First-principles data

* Ti₂WNbRu₄ (space group Pmmm, No. 47): PET-MAD-S 1.6 (machine-learned potential) lowest optical phonon at the zone centre (negative if imaginary) -29.35 cm⁻¹
* RbCuTe (space group P4/nmm, No. 129): DFT (PBE) lowest optical phonon at the zone centre (negative if imaginary) -28.39 cm⁻¹
* Ge3Si (space group P-3m1), -0.8% uniaxial strain along [0001]: PET-OMAD-S (machine-learned potential) lowest optical phonon at the zone centre (negative if imaginary) 51.89 cm⁻¹
* CuScCl₂Br₂ (space group Cm, No. 8): PET-MAD-S 1.6+D3(BJ) (machine-learned potential) lowest optical phonon at the zone centre (negative if imaginary) 42.54 cm⁻¹
* sulvanite-type Cu₃TaSe₄, +0.8% [111] uniaxial strain: r2SCAN meta-GGA lowest optical phonon at the zone centre (negative if imaginary) 74.73 cm⁻¹, mean electronic relative permittivity 6.550, long-wavelength refractive index (mean over directions) 2.559, birefringence (extraordinary less ordinary index) 0.008
* MgAgHgSn (space group F-43m, No. 216): PET-OMAD-S (machine-learned potential) lowest optical phonon at the zone centre (negative if imaginary) 63.44 cm⁻¹
* GeSb₂S₄ (space group R3m, No. 160), at 6 GPa: r²SCAN+rVV10 lowest optical phonon at the zone centre (negative if imaginary) 59.16 cm⁻¹
* SrZnSi₂O₆ (space group C2/c, No. 15): rigid-ion Morse (force field) lowest optical phonon at the zone centre (negative if imaginary) 82.17 cm⁻¹